Calculated properties

beta-Si3N4 (0001) with 6.0 OH and 6.0 NH groups per nm², reaction [C4H12NSi]* + Ru(tmm)(CO)3 → [C4H12NSi]Ru(tmm)(CO)2* + CO (Ru(tmm)(CO)3 = tricarbonyl(trimethylenemethane)ruthenium) at a full inhibitor layer of bis(dimethylamino)dimethylsilane (bound by SiMe2(NMe2)2 + H* → SiC4H12N* + C2H7N; 2.0 per nm²), 1.50 nm² cell
functional: r²SCAN+rVV10
remark: an unconfirmed saddle; the slab has a lower form
Ru–N distance between the reacting atoms in the transition state: 2.95 Å
Ru–C distance between the reacting atoms in the transition state: 2.70 Å

Ru (0001), bare, reaction Ru(EtCp)(NC4H4) → Ru(EtCp)* + NC4H4* (Ru(EtCp)(NC4H4) = (ethylcyclopentadienyl)(pyrrolyl)ruthenium) at a full inhibitor layer of bis(dimethylamino)dimethylsilane (bound by SiMe2(NMe2)2 → SiC6H17N2* + ½ H2; 1.9 per nm²), 1.57 nm² cell
functional: r²SCAN+rVV10
remark: the inhibitors move aside, over an unknown barrier
Ru–N distance between the reacting atoms in the transition state: 3.33 Å
minimum reacting Ru-C separation at the transition state among 5: 2.39 Å
maximum reacting Ru-C separation at the transition state among 5: 5.64 Å
interatomic distance of the reacting Ru–Ru pair in the TS geometry: 2.35 Å